Computed values

cubic intermetallic DyCuPb (No. 216) by MS-B86bl -> heat of formation -0.4 eV/atom
HfCuCd (P-62m) by PBEsol -> heat of formation -0.1 eV/atom
Mg6Ni2Ag (P-3m1) by HSE12s -> theoretical band-gap energy 0.0 eV
triclinic C2H6N10S2 (No. 2) by r²SCAN+D3(BJ) -> average volume per atom 10 Å³ per atom